First-principles data

- gas-phase reaction P(OH) → P + OH: a collision-limit estimate on r²SCAN-D4//PBE0-D3(BJ) (remark: not checked against measurements) upper limit of log10 k∞ (k∞ in s⁻¹) at 200 °C -25.2, upper limit of log10 k∞ (k∞ in s⁻¹) at 300 °C -18.1, upper limit of log10 k∞ (k∞ in s⁻¹) at 400 °C -13.1
- amorphous 1:3:6 indium-gallium-zinc oxide, O atom (bonded to 1 Ga and 2 Zn; 3.55 Å from the defect) at an O vacancy (charge +2; the missing O was bonded to 1 Ga and 2 Zn; nearest metals Ga at 1.8 Å, Zn at 2.6 Å, Zn at 3.0 Å, Zn at 3.3 Å and Zn at 3.5 Å): r²SCAN (remark: not checked against measurements; a learned potential made the glass; includes a lasting rearrangement of the glass; without the cell's charged background, about 0.2 eV higher per unit of positive charge; with the core hole its sign may differ) O 1s binding energy shift without final-state effects, relative to the O average in the defect-free film -0.34 eV, ΔEB(O 1s, initial state) with respect to the same site in the defect-free cell 0.09 eV
- amorphous-phase Rh80N20, liquid-quenched: PBEsol (remark: some light atoms bonded to each other; a learned potential made the glass) density 10.9 g/cm^3
- SiC (P63mc), slip by 1/3[2-1-10] on (0001), 4H polytype, in the shuffle set, with 2×10²⁰ free holes per cm³: PBEsol on r²SCAN geometries (remark: not checked against measurements) unstable stacking energy, atoms relaxed laterally as well as along the fault normal 3593 mJ/m²
- quartz (silica) (P3_221), H_i, charge -1, C1 symmetry, local vibrational mode: the highest of 3, mainly a stretch of Si-H: PBEsol at r²SCAN's lattice harmonic wavenumber ν̃ 1978 cm-1
- Cu (copper) (Fm-3m), cleavage along the (100) plane, cut across the 1.79 Å interlayer gap: r²SCAN broken-bond density 62.7 per nm², longitudinal modulus along the plane normal 202 GPa
- amorphous HfO2 film on amorphous InGaZn4O7, O atom (bonded to 3 Hf at 1.94 to 2.21 Å; 3.2 Å from the defect's centre; 1.9 Å into the amorphous HfO2 from the interface) at an O vacancy with 2 N in place of 2 O beside it (charge +2; 0.8 Å into the amorphous InGaZn4O7 from the interface) in a stack: HSE06 ΔSCF (remark: atoms' shifts narrowly missed their lab check; one small model of the interface; includes a wider rearrangement of the stack; atoms move off their sites; includes this model's interface dipole) ΔBE(O 1s) vs. the interior mean of defect-free amorphous InGaZn4O7 0.16 eV
- a-Si3N4 with 4.3 NH2/nm² and 4.3 NH/nm², thiophene adsorbed, cell footprint 1.16 nm²: rev-vdW-DF2//r²SCAN+rVV10 (remark: not checked against measurements; one patch of a glass that a learned potential made; the slab has a lower form) E_ads of the molecule (negative = bound) -0.49 eV
- atomic bromine on clean p(2×2)-reconstructed Ge(100) with asymmetric dimers, coverage of 0.78 × 10¹⁴ cm⁻²: r²SCAN+rVV10 E_def,surf 0.59 eV, interaction energy of the deformed adsorbate and surface -3.62 eV, adsorption energy contribution from nonlocal vdW correlation -0.13 eV, ΔZPE of adsorption 0.02 eV, harmonic wavenumber of the highest-frequency adsorbate mode 276 cm-1
- amorphous InGaZnO4 of low density (5.24 g/cm³), nearest metal to an H on metal at an O vacancy holding one H (charge +1): HSE06 ΔSCF on r²SCAN geometries (remark: not checked against measurements; a learned potential made the glass; some sites include a lasting rearrangement of the glass) 1σ width of the In 3d core-level shift (CLS) distribution for the 4 sites where that species is In 0.21 eV
- W(110), with half a layer of O in threefold hollows (2×1), recoil ejection of O from the surface, single recoil event of 7.778 eV, outermost O knocked outward at 0° to the surface normal, 3 O-W bonds to the substrate, 1.13 nm² supercell at 0 K: r²SCAN molecular dynamics net potential-energy increase ΔEp after 5.77 fs 1.76 eV, net potential-energy increase ΔEp after 12.93 fs 4.58 eV, net potential-energy increase ΔEp after 23.18 fs 6.13 eV, net potential-energy increase ΔEp after 34.59 fs 6.72 eV, net potential-energy increase ΔEp after 51.92 fs 7.05 eV
- SiH2SiH2 on Si-terminated NiSi2(111): rev-vdW-DF2 (remark: this method missed its lab check) formation energy ΔEf with respect to gaseous SiH4 and H2 -1.01 eV
- In2O3 in the amorphous state, O atom (bonded to 3 In; 2.86 Å from the defect) at interstitial H (charge -1; as a hydroxyl; nearest metals In at 2.6 Å, In at 2.6 Å, In at 2.8 Å, In at 2.9 Å and In at 3.0 Å): HSE06 on r²SCAN geometries (remark: such values missed their lab check; a learned potential made the glass; it may ionize in a larger cell; metals trap two of the electrons, and in HSE06 such forms are almost never as stable as charge +1; includes a lasting rearrangement of the glass) ¹⁷O quadrupole coupling constant (C_Q) 6.17 MHz
- wurtzite ZnO (P63mc), Sn on Zn's site next to a vacancy of Zn, charge +2, spin 1, about Cs symmetry, nucleus: Zn with 4 O at 1.94 to 2.02 Å, 2.02 Å from the atom with the most spin, mean of 2 alike: r²SCAN on HSE06 geometries (remark: the isotropic part lacks core polarization) a_iso(⁶⁷Zn) -9.74 MHz, ⁶⁷Zn anisotropic hyperfine constant b (A∥ = a + 2b) 1.25 MHz
- gaseous GeMe3(tBu): PBE0-D3(BJ) molecular dipole 0.05 D, highest occupied molecular orbital eigenvalue, ε_HOMO -7.11 eV, computed HOMO-LUMO separation 6.83 eV, zero-point vibrational energy (ZPVE) 606.4 kJ mol⁻¹, S°(298 K) 461 J/(mol K), strongest IR band position (harmonic) 832 cm-1
- Mn at the coincidence-site-lattice (CSL) interface of Cu(111) and trigonal Ta2N(0001) with Ta termination, one solute per 0.72 nm² of interface, lattice-matched at 13:9 surface cells with a 13.9° twist, mismatch strain of -1.2% and -1.2% taken up by Ta2N: r²SCAN (remark: not checked against measurements; an idealized interface, with no sites tried inside the Ta2N) E_seg,min (from a bulk Cu substitutional site, negative if bound) -0.09 eV
- amorphous Al2O3 with 7.2×10¹⁴ OH/cm², reaction O-H* + MoCl5 → O-MoCl4* + HCl at a full inhibitor layer of benzotriazole (bound by benzotriazole + OH* → C6H4N3* + H2O; 3.6 per nm²), less one molecule per cell,, cell footprint 1.11 nm²: rev-vdW-DF2//r²SCAN+rVV10 (remark: not checked against measurements; one patch of a glass that a learned potential made; the slab has a lower form) ΔE, separated reactants → separated products -0.96 eV
- gas-phase dissociative ionization e⁻ + Ta(NtBu)(OH)2 → Ta(OH)2⁺ + NtBu + 2 e⁻: ωB97M-V//ωB97X-D3(BJ) (remark: not checked against measurements; a ground state's spin is unsure) reaction threshold energy from thermochemistry at 0 K 12.65 eV
- clean c-TaN(100) with a distorted structure, surface Ta atom (bonded to 5 N, and to C of the adsorbate; 0.5 Å below the adsorbate-free surface's top heavy atom) beside reacted CF4 (split into CF2 (on Ta) and 2 × F (on Ta)), coverage 0.65 × 10¹⁴ cm⁻²: RPBE ΔSCF on r²SCAN+rVV10 geometries (remark: its lab check passed, but had no case like this; the thin slab distorts; the surface is metastable, as it has a lower form; the slab is probably too thin, so it may be 0.4 eV off; other products may be lower) binding energy offset of the tantalum 4f7/2 photoemission peak from the substrate's own peak -0.59 eV
- gas-phase dissociative ionization e⁻ + APTES → Si(OEt)3 + NH2CH2CH2CH2⁺ (rearranged) + 2 e⁻, parent molecule: (3-aminopropyl)triethoxysilane: PBE0-D3(BJ)//ωB97X-D3(BJ) (remark: not checked against measurements) reaction threshold energy from thermochemistry at 0 K 9.63 eV
- reaction Ru(MeCp)2(g) + 10/3 HCHO(g) → Ru(s) + 6 C2H2(g) + 10/3 CO(g) + 13/3 H2(g): ωB97M-V with measured sublimation enthalpies (remark: this method missed its lab check) heat of reaction at 298 K (ΔH) 12.97 eV
- amorphous In-Ga-Zn oxide (In:Ga:Zn = 2:3:1), O atom (bonded to 2 In, 1 Ga and 1 Zn at 1.83 to 2.46 Å), defect-free, quenched sample 1: r²SCAN with semicore states (remark: such values missed their lab check; a learned potential made the glass; the sign means little, as η is near 1) ¹⁷O quadrupole coupling constant (C_Q) 3.25 MHz
- the gas-phase reaction HN(CH3)2 → CH3NCH2 + H2: ωB97M(2)//PBE0-D3(BJ) (remark: not checked against measurements) heat of reaction, ΔH, at 298 K 102.2 kJ mol⁻¹
- elementary step Al(CH3)2* + CuCl* → Al(CH3)2Cl* + Cu* on Al-terminated θ-CuAl2(001): harmonic transition-state theory on RPBE//rev-vdW-DF2 (remark: the surface itself rearranges; the saddle is only one stage's, and another may be higher; DFT didn't follow the whole path) log10 of the reverse rate constant in s⁻¹ at 300 °C, per site at unit coverages 10.2
- Al-doped tetragonal (P42/nmc) ZrO2 with Al on 6.25% of cation sites and compensating vacancies on 1.56% of O sites, in-plane cell vectors of the polar phase's (111) plane scaled by +2% biaxial strain, own orientation of lowest energy, one special quasi-random Zr30Al2O63 cell: LDA (remark: the same calculation in r2SCAN+rVV10 missed its lab check; the tetragonal cell is distorted, and is tetragonal only on average) orientationally averaged static dielectric constant, clamped cell 44.3, zero-frequency out-of-plane permittivity, strain-clamped, with the fourfold axis roughly 55° from the film normal 30.5, ε_min^S (static, smallest principal value) 20.5, middle eigenvalue of the static dielectric tensor at fixed strain 40.5, greatest principal value of the static relative permittivity tensor at zero strain change 71.9
- (111) slab in vacuum with 5 cation layers cleaved from bulk cubic HfO2 (space group P-43m), at -4.5% biaxial strain, bare, held to its symmetry: r²SCAN+rVV10 (remark: not checked against measurements; keeps its phase only while its symmetry is held) E_surf (mean of both faces, relative to the equally strained crystal) 1.06 J/m2, relative energy (unstrained monoclinic P21/c bulk taken as zero) 525.4 meV per cation, energy relative to the most stable structure found for this film 50 meV per cation, vacuum level offset ΔE_vac (positive polar face minus negative polar face) 0.37 eV
- the gas-phase protolysis MoCp(CO)2(NO) + N2H4 → Mo(NH2NH)(CO)2(NO) + CpH: ωB97X-D3(BJ) ΔS‡ (298 K, 1 bar, singlet path, vs. separated reactants) -187.0 J/(mol K), ZPVE term in the enthalpy barrier for the singlet channel with respect to infinitely separated reactants -8.7 kJ mol⁻¹
- bulk SiGe (F-43m) in which 0.926% of the silicon sites are occupied by aluminum (impurity density 2.2×10²⁰ cm⁻³), ordered alloy, periodically repeated neutral dopants, lattice constants fixed at the undoped r2SCAN values, no SOC: TASK on r²SCAN geometries (remark: not checked against measurements) Fermi energy below the valence band edge for jellium doping of the pure host to the same hole density 0.153 eV
- gaseous PI⁻, doublet, anion of: phosphorus monoiodide: ωB97X-D3(BJ) internuclear separation R(P–I) 2.477 Å
- the gas-phase dissociative electron attachment e⁻ + CHFCl → CHCl + F⁻: r²SCAN-D4//ωB97X-D3(BJ) (remark: not checked against measurements; a ground state's spin is unsure) reaction threshold energy from thermochemistry at 0 K 1.70 eV
- gas-phase reaction ScCp2(NMe2) → ScCp2 + NMe2: PBE0-D3(BJ) reactant Sc-N distance to the leaving group 2.038 Å, total WMBO to the leaving ligand 0.89, relaxed bond stiffness (inverse compliance) of the bond being cleaved 220 N/m, atoms-in-molecules (AIM) charge on the leaving ligand in the reactant -0.63 e, unrelaxed electronic dissociation energy 345 kJ mol⁻¹
- the first transition state in the aqueous cleavage of the Si-N bond of Si(NHSiH3)3-NH2 (a cluster model of silicon nitride) by water (helped by NH3), 3 further explicit waters, etchant at 1 mol/L, associative path; at this point: Si-O forms and H transfer: B3LYP-D4/C-PCM distance between the central Si and the leaving N 1.759 Å, imaginary frequency magnitude 788 cm-1, r(Si–O, forming) 2.080 Å, angle between the incoming and leaving groups at the reaction center 85 °